Calculated properties

crystal  case  method  remark  result
brookite TiO₂(111) (Pbca, free-standing slab, 4 cation layers)  indices for (a, b, c) = (9.2, 5.4, 5.1) Å, 4 H₂O(ads) per 74 Å² on each side  one-shot HSE06 on r2SCAN+rVV10 orbitals and geometries  not checked against measurements; sensitive to the arrangement of H; one-shot gaps come out too wide in this compound; the k-mesh can miss a band edge  electron affinity measured from the bulk EC to the mean of the two surface vacuum levels 3.14 eV
free-standing HfO₂ slab (parent phase: polar orthorhombic Pca21, orientation: (101), cation layers: 8)  polar axis ∥ c, double-sided H₂O adsorption at 5 per 36 Å² per face  one-shot HSE06 on r2SCAN+rVV10 orbitals and geometries  not checked against measurements; some molecules are loosely bound and turn easily; sensitive to the arrangement of H; the k-mesh can miss a band edge  electron affinity (EA) based on the bulk conduction band edge, on the face with positive polarisation charge -0.91 eV; electron affinity E_vac − EC (bulk EC, surface with negative bound polarization charge) 3.15 eV
free-standing Hf₀.₅Zr₀.₅O₂ slab (parent phase: polar orthorhombic Pca21, orientation: (001), cation layers: 4)  polar c axis, alternating Hf/Zr planes, (1×2) surface cell, 1 O²⁻ added to the positive face and as many removed from the negative face per 53 Å²  r2SCAN+rVV10  not checked against measurements; it may have no barrier to the lower form; only metastable; the k-mesh can miss a band edge  electron affinity (EA) based on the bulk conduction band edge, on the face with positive polarisation charge 3.11 eV
antipolar Pbca ZrO₂ (211) slab in vacuum (5 cation layers)  indices for (a, b, c) = (10.1, 5.3, 5.1) Å, 3 HF(ads) per 91 Å² on each side  r2SCAN+rVV10  not checked against measurements; sensitive to the arrangement of H; the k-mesh can miss a band edge  electron affinity measured from the bulk EC to the mean of the two surface vacuum levels 2.83 eV